Task: estimate the DFT-r2SCAN result for the ordered Ta₀.₅Nb₀.₅ (010) surface (Cmmm, no. 65).
Answer: WF 4.1 eV

Task: estimate the DFT-r2SCAN result for the AlGaRe₂Si₂ (001) surface (Pmma, no. 51).
Answer: WF 3.6 eV

Q: What does DFT-r2SCAN give for the AgLa₆Sb₅ (151) surface (Cmcm, no. 63)?
A: The WF is 3.4 eV.

Q: What does DFT-r2SCAN give for the La₂Ca₃Ge₅ (511) surface (Cmcm, no. 63)?
A: The WF is 3.3 eV.

Task: estimate the DFT-r2SCAN result for the NiLa (010) surface (Cmcm, no. 63) (nonmagnetic calculation).
Answer: WF 2.3 eV

Q: What does DFT-r2SCAN give for the (0001) surface of Zr4Au2C3 (P-3m1)?
A: The WF is 3.6 eV.

Q: What does DFT-r2SCAN give for the Al₂CuLi₆ (123̄2) surface (R3̄m, no. 166)?
A: The WF is 3.1 eV.

Task: estimate the DFT-r2SCAN result for the Pd₂Se (211) surface (Pnma, no. 62).
Answer: WF 5.1 eV

Task: estimate the DFT-r2SCAN result for the (112) surface of W2B (I4/mcm).
Answer: WF 4.2 eV

Q: What does r2SCAN+rVV10 give for the (0001) surface of Pd3Pb3Bi4 (R-3)?
A: The WF is 4.2 eV.

Q: What does DFT-r2SCAN give for the ZnV (001) surface (Cmme, no. 67)?
A: The WF is 4.8 eV.

Q: What does DFT-r2SCAN give for the Cu₅LiNa₄O₆F₂ (001) surface (P2₁/m, no. 11)?
A: The WF is 3.0 eV.

Q: What does DFT-r2SCAN give for the (11-20) surface of Hf5Sb4 (P63/mcm)?
A: The WF is 3.7 eV.

Task: estimate the DFT-r2SCAN result for the Pt₄Ho₅ (010) surface (Pnma, no. 62).
Answer: WF 3.6 eV

Task: estimate the DFT-r2SCAN result for the Zn₃Pd₄Ti (001) surface (P2₁, no. 4).
Answer: WF 4.6 eV

Q: What does DFT-r2SCAN give for the covellite CuS (213̄0) surface (P6₃/mmc, no. 194)?
A: The WF is 5.3 eV.